DFT results

With LAK on r2SCAN geometries, we obtain for antimony-doped TiO$_{2}$ in the anatase (I41/amd) structure (Sb on 1.56% of Ti sites, 4.6×10²⁰ Sb atoms per cm³) (without spin-orbit coupling, periodic arrangement of neutral dopant atoms, undoped bulk r2SCAN cell dimensions) (remark: the same calculation in HSE06 missed its lab check) a computed energy gap change of the dopant-free host with an equal number of excess electrons in a homogeneous neutralizing background of 0.021 eV, a Drude effective mass of the pure host with as many conduction electrons on a homogeneous positive background of 0.802 m₀ and a bare free-carrier plasmon energy of the impurity-free host with the same number of added electrons in jellium of 0.886 eV.

With DFT-r2SCAN, we obtain for Ge-substituted InSb (F-43m, 6.25% Ge occupancy on the Sb site, 9.0×10²⁰ cm⁻³) (periodically repeated neutral impurity, at the pure host's r2SCAN+rVV10 lattice constants, SOC not included) (remark: the same calculation in HSE06 missed its lab check) a computed bandgap shift of the undoped host with the same number of holes and a uniform compensating background of 0.008 eV, a shift of the absorption edge to higher energy in the dopant-free host with the same number of holes in jellium of 0.621 eV, an optical mass m$_{opt}$ with the acceptors replaced by host atoms and jellium at the same hole count of 0.404 m₀ and an unscreened ħω_p (undoped host, same hole concentration in jellium) of 1.75 eV.

Calculations on Zn-substituted InSb (F-43m, 6.25% Zn occupancy on the In site, 9.0×10²⁰ cm⁻³) (periodically repeated neutral impurity, at the pure host's r2SCAN+rVV10 lattice constants, SOC not included) with DFT-r2SCAN (remark: the same calculation in HSE06 missed its lab check) yield a computed bandgap shift of the undoped host with the same number of holes and a uniform compensating background of 0.008 eV, a shift of the absorption edge to higher energy in the dopant-free host with the same number of holes in jellium of 0.621 eV, an optical mass m$_{opt}$ with the acceptors replaced by host atoms and jellium at the same hole count of 0.404 m₀ and an unscreened ħω_p (undoped host, same hole concentration in jellium) of 1.75 eV.

With TASK on r2SCAN geometries, we obtain for AlSb (F-43m) with C on 1.56% of the Sb sites (2.7×10²⁰ cm⁻³) (periodic array of neutral dopants, at the undoped r2SCAN+rVV10 lattice, no spin-orbit coupling) (remark: the same calculation in HSE06 missed its lab check) a computed bandgap shift of the undoped host with the same number of holes and a uniform compensating background of 0.010 eV, an optical mass m$_{opt}$ with the acceptors replaced by host atoms and jellium at the same hole count of 0.395 m₀ and an unscreened ħω_p (undoped host, same hole concentration in jellium) of 0.967 eV.

Calculations on Ga-site-doped InGaZnO$_{4}$ (R3m, Ta/(Ta + Ga) = 4 at.%, N_Ta = 4.9×10²⁰ cm⁻³) (layered Ga/Zn ordering, periodically repeated neutral impurities, r2SCAN lattice of the pure host crystal, spin-orbit coupling not included) with DFT-r2SCAN (remark: the same calculation in HSE06 missed its lab check) yield a computed energy gap change of the dopant-free host with an equal number of excess electrons in a homogeneous neutralizing background of -0.002 eV, a blue shift of the absorption edge of the undoped host at the same electron concentration in jellium of 1.145 eV, a Drude effective mass of the pure host with as many conduction electrons on a homogeneous positive background of 0.413 m₀ and a bare free-carrier plasmon energy of the impurity-free host with the same number of added electrons in jellium of 1.81 eV.

With DFT-r2SCAN, we obtain for GaP:Si (F-43m, [Si] = 1.5×10²¹ cm⁻³, 6.25% of the Ga sublattice) (without spin-orbit coupling, periodic arrangement of neutral dopant atoms, undoped bulk r2SCAN cell dimensions) (remark: the same calculation in HSE06 missed its lab check) a computed energy gap change of the dopant-free host with an equal number of excess electrons in a homogeneous neutralizing background of -0.019 eV.

Calculations on Be-substituted AlAs (F-43m, 3.12% Be occupancy on the Al site, 6.8×10²⁰ cm⁻³) (without spin-orbit coupling, periodic arrangement of neutral dopant atoms, undoped bulk r2SCAN cell dimensions) with HSE06 on r2SCAN geometries (remark: this method missed its lab check) yield a computed bandgap shift of the undoped host with the same number of holes and a uniform compensating background of 0.004 eV, an optical mass m$_{opt}$ with the acceptors replaced by host atoms and jellium at the same hole count of 0.529 m₀ and an unscreened ħω_p (undoped host, same hole concentration in jellium) of 1.33 eV.

Calculations on cubic SrTiO$_{3}$ (Pm-3m) with Cl/(Cl+O) = 1.23% (6.2×10²⁰ cm⁻³) (without spin-orbit coupling, periodic arrangement of neutral dopant atoms, undoped bulk r2SCAN cell dimensions) with DFT-r2SCAN (remark: the same calculation in HSE06 missed its lab check; forms that distort the whole host were lower) yield a computed energy gap change of the dopant-free host with an equal number of excess electrons in a homogeneous neutralizing background of 0.052 eV, a Drude effective mass of the pure host with as many conduction electrons on a homogeneous positive background of 0.717 m₀ and a bare free-carrier plasmon energy of the impurity-free host with the same number of added electrons in jellium of 1.09 eV.

Calculations on MgZnO$_{2}$:Nb (space group Pmc2₁) with Nb substituting 6.25% of Mg, [Nb_Mg] = 1.3×10²¹ cm⁻³ (ordered alloy phase, periodic dopants in the neutral charge state, undoped r2SCAN lattice vectors, spin-orbit effects omitted) with LAK on r2SCAN geometries (remark: the same calculation in HSE06 missed its lab check) yield a computed energy gap change of the dopant-free host with an equal number of excess electrons in a homogeneous neutralizing background of -0.011 eV, a blue shift of the absorption edge of the undoped host at the same electron concentration in jellium of 1.085 eV, a Drude effective mass of the pure host with as many conduction electrons on a homogeneous positive background of 0.504 m₀ and a bare free-carrier plasmon energy of the impurity-free host with the same number of added electrons in jellium of 1.90 eV.

With HSE06 on r2SCAN geometries, we obtain for InSb (F-43m) with Cd on 6.25% of the In sites (9.0×10²⁰ cm⁻³) (periodic array of neutral dopants, at the undoped r2SCAN+rVV10 lattice, no spin-orbit coupling) (remark: this method missed its lab check) a computed bandgap shift of the undoped host with the same number of holes and a uniform compensating background of -0.018 eV, a shift of the absorption edge to higher energy in the dopant-free host with the same number of holes in jellium of 0.593 eV, an optical mass m$_{opt}$ with the acceptors replaced by host atoms and jellium at the same hole count of 0.394 m₀ and an unscreened ħω_p (undoped host, same hole concentration in jellium) of 1.78 eV.

Calculations on Br-substituted ZnSe (F-43m, 3.12% Br occupancy on the Se site, 6.9×10²⁰ cm⁻³) (without spin-orbit coupling, periodic arrangement of neutral dopant atoms, undoped bulk r2SCAN cell dimensions) with LAK on r2SCAN geometries (remark: the same calculation in HSE06 missed its lab check) yield a computed energy gap change of the dopant-free host with an equal number of excess electrons in a homogeneous neutralizing background of -0.006 eV.

With HSE06 on r2SCAN geometries, we obtain for cubic ZnS (F-43m) with I/(I+S) = 3.12% (8.0×10²⁰ cm⁻³) (without spin-orbit coupling, periodic arrangement of neutral dopant atoms, undoped bulk r2SCAN cell dimensions) (remark: this method missed its lab check) a computed energy gap change of the dopant-free host with an equal number of excess electrons in a homogeneous neutralizing background of -0.094 eV.

Calculations on cubic BN (F-43m) with Se on 1.56% of the N sites (1.3×10²¹ cm⁻³) (periodic array of neutral dopants, at the undoped r2SCAN lattice, no spin-orbit coupling) with DFT-r2SCAN (remark: the same calculation in HSE06 missed its lab check) yield a computed energy gap change of the dopant-free host with an equal number of excess electrons in a homogeneous neutralizing background of -0.011 eV, a Drude effective mass of the pure host with as many conduction electrons on a homogeneous positive background of 0.417 m₀ and a bare free-carrier plasmon energy of the impurity-free host with the same number of added electrons in jellium of 2.10 eV.

Calculations on Te-substituted BP (F-43m, 1.56% Te occupancy on the P site, 6.7×10²⁰ cm⁻³) (without spin-orbit coupling, periodic arrangement of neutral dopant atoms, undoped bulk r2SCAN cell dimensions) with LAK on r2SCAN geometries (remark: the same calculation in HSE06 missed its lab check) yield a computed energy gap change of the dopant-free host with an equal number of excess electrons in a homogeneous neutralizing background of -0.005 eV, a Drude effective mass of the pure host with as many conduction electrons on a homogeneous positive background of 0.378 m₀ and a bare free-carrier plasmon energy of the impurity-free host with the same number of added electrons in jellium of 1.56 eV.

With TASK on r2SCAN geometries, we obtain for Zn2SnO4 (P4122) with Sb on 6.25% of the Sn sites (7.7×10²⁰ cm⁻³) (periodic array of neutral dopants, at the undoped r2SCAN lattice, no spin-orbit coupling) (remark: the same calculation in HSE06 missed its lab check) a computed energy gap change of the dopant-free host with an equal number of excess electrons in a homogeneous neutralizing background of -0.028 eV, a blue shift of the absorption edge of the undoped host at the same electron concentration in jellium of 0.858 eV, a Drude effective mass of the pure host with as many conduction electrons on a homogeneous positive background of 0.414 m₀ and a bare free-carrier plasmon energy of the impurity-free host with the same number of added electrons in jellium of 1.60 eV.

With LAK on r2SCAN geometries, we obtain for AlAs (F-43m) with Si on 6.25% of the Al sites (1.4×10²¹ cm⁻³) (periodic array of neutral dopants, at the undoped r2SCAN lattice, no spin-orbit coupling) (remark: the same calculation in HSE06 missed its lab check) a computed energy gap change of the dopant-free host with an equal number of excess electrons in a homogeneous neutralizing background of -0.010 eV, a Drude effective mass of the pure host with as many conduction electrons on a homogeneous positive background of 0.461 m₀ and a bare free-carrier plasmon energy of the impurity-free host with the same number of added electrons in jellium of 2.02 eV.

Calculations on Se-substituted AlAs (F-43m, 1.56% Se occupancy on the As site, 3.4×10²⁰ cm⁻³) (without spin-orbit coupling, periodic arrangement of neutral dopant atoms, undoped bulk r2SCAN cell dimensions) with HSE06 on r2SCAN geometries (remark: this method missed its lab check) yield a computed energy gap change of the dopant-free host with an equal number of excess electrons in a homogeneous neutralizing background of -0.023 eV, a Drude effective mass of the pure host with as many conduction electrons on a homogeneous positive background of 0.362 m₀ and a bare free-carrier plasmon energy of the impurity-free host with the same number of added electrons in jellium of 1.14 eV.

With HSE06 on r2SCAN geometries, we obtain for Zn-doped Si$_{3}$Ge (P-4m2, 2.08% of Si sites substituted, 7.5×10²⁰ cm⁻³) (ordered alloy, charge-neutral dopants repeated periodically, Si_2Ge_2-coordinated site, cell at the pristine-host r2SCAN lattice, site symmetry mm2 (C2v), spin-orbit omitted) (remark: this method missed its lab check; another form is close in energy, and other methods may prefer it) a computed bandgap shift of the undoped host with the same number of holes and a uniform compensating background of -0.019 eV, an optical mass m$_{opt}$ with the acceptors replaced by host atoms and jellium at the same hole count of 0.371 m₀ and an unscreened ħω_p (undoped host, same hole concentration in jellium) of 2.37 eV.

Calculations on substitutionally doped 2H-MoTe$_{2}$ (P63/mmc, Sb on Te, site fraction 6.25%, N_Sb = 1.6×10²¹ cm⁻³) (bulk layered material, ordered neutral dopants, lattice constants fixed at pristine r2SCAN+rVV10 values, SOC neglected) with TASK on r2SCAN+rVV10 geometries (remark: the same calculation in HSE06 missed its lab check) yield a computed bandgap shift of the undoped host with the same number of holes and a uniform compensating background of 0.007 eV, a shift of the absorption edge to higher energy in the dopant-free host with the same number of holes in jellium of 0.212 eV, an optical mass m$_{opt}$ with the acceptors replaced by host atoms and jellium at the same hole count of 1.29 m₀ and an unscreened ħω_p (undoped host, same hole concentration in jellium) of 1.32 eV.

Calculations on In2O3 (Ia-3) with P on 6.25% of the In sites (1.9×10²¹ cm⁻³) (periodic array of neutral dopants, site beside 6 O, at the undoped r2SCAN lattice, site symmetry 2, no spin-orbit coupling) with LAK on r2SCAN geometries (remark: the same calculation in HSE06 missed its lab check; the host is distorted throughout the cell) yield a computed energy gap change of the dopant-free host with an equal number of excess electrons in a homogeneous neutralizing background of -0.038 eV, a blue shift of the absorption edge of the undoped host at the same electron concentration in jellium of 2.274 eV, a Drude effective mass of the pure host with as many conduction electrons on a homogeneous positive background of 0.721 m₀ and a bare free-carrier plasmon energy of the impurity-free host with the same number of added electrons in jellium of 2.70 eV.

Calculations on Te_P-doped InAlP$_{2}$ (P-4m2) at 6.25% site fraction, 1.4×10²¹ Te/cm³ (ordered alloy phase, periodic dopants in the neutral charge state, undoped r2SCAN lattice vectors, spin-orbit effects omitted) with LAK on r2SCAN geometries (remark: the same calculation in HSE06 missed its lab check) yield a computed energy gap change of the dopant-free host with an equal number of excess electrons in a homogeneous neutralizing background of 0.000 eV.

Calculations on InSb (F-43m) with Si on 1.56% of the In sites (2.3×10²⁰ cm⁻³) (periodic array of neutral dopants, at the undoped r2SCAN+rVV10 lattice, no spin-orbit coupling) with TASK on r2SCAN geometries (remark: the same calculation in HSE06 missed its lab check) yield a computed energy gap change of the dopant-free host with an equal number of excess electrons in a homogeneous neutralizing background of -0.005 eV.

Calculations on MgZnO2 (Pmc21) with Ce on 12.5% of the Zn sites (2.6×10²¹ cm⁻³) (ordered alloy, periodic array of neutral dopants, at the undoped r2SCAN lattice, no spin-orbit coupling) with LAK on r2SCAN geometries (remark: the same calculation in HSE06 missed its lab check) yield a computed energy gap change of the dopant-free host with an equal number of excess electrons in a homogeneous neutralizing background of -0.029 eV, a blue shift of the absorption edge of the undoped host at the same electron concentration in jellium of 1.556 eV, a Drude effective mass of the pure host with as many conduction electrons on a homogeneous positive background of 0.595 m₀ and a bare free-carrier plasmon energy of the impurity-free host with the same number of added electrons in jellium of 2.48 eV.

Calculations on Mg-doped InAlP$_{2}$ (P-4m2, 3.12% of Al sites substituted, 3.4×10²⁰ cm⁻³) (ordered alloy phase, periodic dopants in the neutral charge state, undoped r2SCAN lattice vectors, spin-orbit effects omitted) with DFT-r2SCAN (remark: the same calculation in HSE06 missed its lab check) yield a computed bandgap shift of the undoped host with the same number of holes and a uniform compensating background of 0.014 eV, an optical mass m$_{opt}$ with the acceptors replaced by host atoms and jellium at the same hole count of 0.590 m₀ and an unscreened ħω_p (undoped host, same hole concentration in jellium) of 0.892 eV.

Calculations on InGaZnO$_{4}$ (R3m) containing 1.4×10²¹ cm⁻³ of P_Zn defects (11.1% of Zn sites) (layered Ga/Zn ordering, periodically repeated neutral impurities of C$_{s}$ symmetry, r2SCAN lattice of the pure host crystal, spin-orbit coupling not included) with DFT-r2SCAN (remark: the same calculation in HSE06 missed its lab check; the host is distorted throughout the cell; another form is close in energy, and other methods may prefer it) yield a computed energy gap change of the dopant-free host with an equal number of excess electrons in a homogeneous neutralizing background of -0.002 eV, a blue shift of the absorption edge of the undoped host at the same electron concentration in jellium of 1.355 eV, a Drude effective mass of the pure host with as many conduction electrons on a homogeneous positive background of 0.465 m₀ and a bare free-carrier plasmon energy of the impurity-free host with the same number of added electrons in jellium of 2.01 eV.

Calculations on Zn$_{2}$SnO$_{4}$ (P$_{4122}$), with 3.12% of O replaced by H (1.5 × 10^21 cm^-3) (q = 0 dopants repeated periodically, site bonded to 3 Zn and 1 Sn, r2SCAN lattice constants of the undoped host, site point group 1, spin-orbit omitted) with LAK on r2SCAN geometries (remark: the same calculation in HSE06 missed its lab check) yield a computed energy gap change of the dopant-free host with an equal number of excess electrons in a homogeneous neutralizing background of -0.008 eV, a blue shift of the absorption edge of the undoped host at the same electron concentration in jellium of 1.353 eV, a Drude effective mass of the pure host with as many conduction electrons on a homogeneous positive background of 0.465 m₀ and a bare free-carrier plasmon energy of the impurity-free host with the same number of added electrons in jellium of 2.14 eV.

With LAK on r2SCAN geometries, we obtain for Be-doped InAlP$_{2}$ (P-4m2, 6.25% of In sites substituted, 6.8×10²⁰ cm⁻³) (ordered alloy phase, periodic dopants in the neutral charge state, undoped r2SCAN lattice vectors, spin-orbit effects omitted) (remark: the same calculation in HSE06 missed its lab check) a computed bandgap shift of the undoped host with the same number of holes and a uniform compensating background of 0.024 eV, an optical mass m$_{opt}$ with the acceptors replaced by host atoms and jellium at the same hole count of 0.705 m₀ and an unscreened ħω_p (undoped host, same hole concentration in jellium) of 1.15 eV.

With LAK on r2SCAN geometries, we obtain for Si3Ge (P-4m2) with Bi on 1.56% of the Ge sites (1.9×10²⁰ cm⁻³) (ordered alloy, periodic array of neutral dopants, at the undoped r2SCAN lattice, no spin-orbit coupling) (remark: the same calculation in HSE06 missed its lab check) a computed energy gap change of the dopant-free host with an equal number of excess electrons in a homogeneous neutralizing background of 0.002 eV.

With TASK on r2SCAN geometries, we obtain for Zn$_{2}$SnO$_{4}$ (P$_{4122}$), with 6.25% of Zn replaced by Sb (1.5 × 10^21 cm^-3) (ordered array of neutral impurities, 4 nearest-neighbor O, pure host's r2SCAN lattice, local symmetry 2, spin-orbit coupling neglected) (remark: the same calculation in HSE06 missed its lab check) a computed energy gap change of the dopant-free host with an equal number of excess electrons in a homogeneous neutralizing background of -0.055 eV, a blue shift of the absorption edge of the undoped host at the same electron concentration in jellium of 1.244 eV, a Drude effective mass of the pure host with as many conduction electrons on a homogeneous positive background of 0.481 m₀ and a bare free-carrier plasmon energy of the impurity-free host with the same number of added electrons in jellium of 2.10 eV.

With HSE06 on r2SCAN geometries, we obtain for AlAs:S (F-43m, [S] = 1.4×10²¹ cm⁻³, 6.25% of the As sublattice) (without spin-orbit coupling, periodic arrangement of neutral dopant atoms, undoped bulk r2SCAN cell dimensions) (remark: this method missed its lab check) a computed energy gap change of the dopant-free host with an equal number of excess electrons in a homogeneous neutralizing background of -0.069 eV, a Drude effective mass of the pure host with as many conduction electrons on a homogeneous positive background of 0.417 m₀ and a bare free-carrier plasmon energy of the impurity-free host with the same number of added electrons in jellium of 2.13 eV.

With LAK on r2SCAN geometries, we obtain for ZnSe (F-43m) with Cl on 3.12% of the Se sites (6.9×10²⁰ cm⁻³) (periodic array of neutral dopants, at the undoped r2SCAN lattice, no spin-orbit coupling) (remark: the same calculation in HSE06 missed its lab check) a computed energy gap change of the dopant-free host with an equal number of excess electrons in a homogeneous neutralizing background of -0.006 eV.

Calculations on cubic SrTiO$_{3}$ (Pm-3m) doped with Nb on 12.5% of the Ti sites (2.1×10²¹ cm⁻³) (without spin-orbit coupling, periodic arrangement of neutral dopant atoms, undoped bulk r2SCAN cell dimensions) with HSE06 on r2SCAN geometries (remark: this method missed its lab check; forms that distort the whole host were lower) yield a computed energy gap change of the dopant-free host with an equal number of excess electrons in a homogeneous neutralizing background of 0.125 eV, a Drude effective mass of the pure host with as many conduction electrons on a homogeneous positive background of 0.715 m₀ and a bare free-carrier plasmon energy of the impurity-free host with the same number of added electrons in jellium of 2.01 eV.